Computed values

At the HSE06 (partly with r²SCAN force constants) + T-matrix and Boltzmann transport level, a substitutional vanadium dopant in C (Fd-3m) (1 × 10^20 defects per cm^3, each with charge -1 and 2 unpaired electrons, no phonon scattering by free carriers) (remark: the same calculation in r2SCAN missed its lab check on dopants that give free carriers; leaves out scattering by the defect's spin or reorientation; from a small supercell, whose images affect the defect strongly) shows a phonon thermal conductivity degradation (T = 300 K) of 77 % and an extra thermal resistivity at T = 300 K of 1.3 m K/kW. According to r²SCAN, diamond (Fd-3m) with N on 0.781% of the C sites (1.4×10²¹ cm⁻³) (periodic array of neutral dopants, at the undoped r2SCAN lattice, site symmetry 3m, no spin-orbit coupling) (remark: not checked against measurements) has a nitrogen character of the conduction band edge of 3.8 % and an exchange splitting of the conduction band minimum (minority minus majority spin) of -0.165 eV. At the r²SCAN level, diffusion of Re along the fcc Ir Σ5 (210)[001] symmetric tilt GB (remark: this method missed its lab check) shows a migration energy of the substitutional rhenium–iridium vacancy complex along [001] of 2.03 eV, a migration energy of the substitutional rhenium–iridium vacancy complex along [1-20] of 2.07 eV, an Em(Re_i) along [001], interstitial or interstitialcy of 1.60 eV and an Em(Re_i) along [1-20], interstitial or interstitialcy of 1.82 eV. According to one-shot HSE06 on r²SCAN+rVV10 orbitals and geometries, a freestanding ZrO2 membrane with (001) faces and 6 cation layers, derived from the antipolar orthorhombic Pbca polymorph (hkl in the 10.1 × 5.3 × 5.1 Å cell setting, 2 H2O/53 Å² adsorbed on each face) (remark: the same calculation in r2SCAN+rVV10 missed its lab check) has an E_surf (mean of both faces, relative to the crystal and free H2O at 0 K) of 0.43 J/m2 and a mean H2O uptake energy per molecule, relative to the adsorbate-free film (negative if downhill) of -2.056 eV. According to PBEsol + defect scattering theory, a P atom occupying a Ni lattice site in NiSi2 (Fm-3m) (remark: not checked against measurements; the real crystal may never be dilute in its defects) has a residual resistivity increase per at.% of defects, dilute limit of 26.4 μΩ cm per at.%. According to HSE06, the tetragonal (P42/nmc) phase of Hf0.5Zr0.5O2 doped with Ga on 18.8% of cation sites, with 4.69% of the O sites vacant for charge compensation (zero stress, one Hf13Zr13Ga6O61 special quasirandom structure (SQS)) (remark: not checked against measurements; the tetragonal cell is distorted, and is tetragonal only on average) has a calculated band-gap energy (counting any defect levels) of 5.49 eV. According to HSE06-D3(BJ)//r²SCAN+rVV10, the reaction BH* → B* + H* (decomposition of an adsorbed fragment; the group's H moves to a surface Si atom that is two bonds from its site) bridging the two atoms of one dimer (Si and Si) on otherwise clean pseudomorphic Si0.5Ge0.5(001)-2×1 on Si (−2.0% in-plane strain) (2.36 nm² surface cell) (remark: not checked against measurements; one random arrangement of the alloy) has a ΔrE of 0.66 eV and a ΔEr to the product at the lowest-energy site found of 0.55 eV. According to rev-vdW-DF2, Si-terminated IrSi(011) slab (axes b < a < c) carrying adsorbed SiH2F (remark: some starts fell apart, so it may be short-lived) has a shortest adsorbate-to-substrate Si–Ir bond distance of 2.33 angstrom, a shortest adsorbate-to-substrate H–Ir bond distance of 1.70 angstrom, an intramolecular F–Si bond length of the adsorbed species of 1.61 angstrom and a maximum Si–H bond distance in the adsorbate of 1.85 angstrom. According to HISS, a Lu atom occupying a Hf lattice site in monoclinic HfO2 (overall spin moment 2 μB when the defect charge is +1, 1 μB when it is 0) (remark: the same atoms are lower as another defect; the host also self-traps holes; from an extrapolated curve; such barriers missed their lab check, and real ones can be far lower) has a hole capture barrier Eb (classical, CCD, initial charge state q = 0) of 0.05 eV and a Marcus-theory energy barrier to hole capture, initial charge 0 of 0.05 eV. According to optB88-vdW//r²SCAN+rVV10, the reaction [C2H3O2]* + HfCl4 → Cl* + [C2H3O2]HfCl3* at a full inhibitor layer of acetic acid (bound by AcOH + OH* → C2H3O2* + H2O; 4.1 per nm²), less one molecule per cell, on amorphous MoO3 with 4.1 × 10¹⁴ OH/cm² (model of Mo native oxide) (1.46 nm² supercell) (remark: not checked against measurements; a structure isn't fully relaxed; one patch of a glass that a learned potential made; other bonds change too; the reference layer relaxed to a lower form) has an energy of the adsorbed products relative to the separated reactants of -1.31 eV. At the ωB97M-V/C-PCM//B3LYP-D4 level, the oxidation of the Si–Ge bond in the SiGe cluster model Si(GeH3)(OH)2-GeH3 by H2O2 in aqueous solution (3 additional explicit water molecules, 1 M etchant, stepwise oxidation) (remark: this method missed its lab check) shows a relative Gibbs energy of the pre-reactive complex (25 °C, separated reactants as zero) of 18.2 kJ mol⁻¹, a G_rel of the Si–O bond-forming, H-transfer transition state TS1 (25 °C, zero at separated reactants) of 67.5 kJ mol⁻¹, a ΔG(INT) vs. separated reactants (adduct, 25 °C) of 73.0 kJ mol⁻¹, a Gibbs energy of the second transition state relative to the separated reactants (Ge-O forms, Si-Ge breaks, O-O breaks and 2 H transfers, 25 °C) of 99.9 kJ/mol and a ΔG(separated reactants → product complex) at 25 °C of -453.1 kJ mol⁻¹. At the r²SCAN with semicore states level, an O atom (bonded to 2 Ga and 1 Zn at 1.87 to 2.03 Å) in amorphous InGaZnO4 of low density (4.75 g/cm³) (defect-free, quenched sample 5) (remark: such values missed their lab check; a learned potential made the glass; the sign means little, as η is near 1) shows a ¹⁷O QCC (C_Q) of 5.13 MHz.